DFT results

When the band of the Si-H stretch of SiH2 bonded to two Si (the higher in wavenumber of 2 such; one mode per cell) at the reacting site before the step H* + H* → H2(g) (with both atoms from the first of two neighbouring top atoms that aren't dimerised (SiH-H and GeH-H); each site atom also has an outer H) on Si(001)-(2×1):H surface (2.4 nm² cell) is calculated with rev-vdW-DF2, the average length of the stretching bonds is 1.498 angstrom.
We ran rev-vdW-DF2 on the band of the O-H stretch of OH bonded to Si (one mode per cell) at the reacting site before the step O-H* + SiMe3(NMe2) → O-SiMe3* + HNMe2 on dried amorphous SiO2 with strained, exposed Si sites and 1.4 free OH/nm² (1.5 nm² cell) (remark: one small patch, and a learned potential made the glass) and found that its average length of the stretching bonds is 0.970 angstrom.